First-principles data

Within r2SCAN, CaAl2O4 (P21/m) is found to have an electron occupation of the 3p subshell per aluminum atom of 0.7, an occupied Al 3p band center relative to the valence band maximum of -3.57 eV, an electron occupation of the 2p subshell per oxygen atom of 5.2 and an occupied O 2p band center relative to the valence band maximum of -2.24 eV.

monoclinic Pd8SbAs2 (No. 12) was studied in r2SCAN, where its electron occupation of the 4s subshell per arsenic atom equals 1.6, its normalized first moment of the occupied As 4s projected density of states about EF equals -12.44 eV, its electron occupation of the 4p subshell per arsenic atom equals 3.4 and its normalized first moment of the occupied As 4p projected density of states about EF equals -5.10 eV.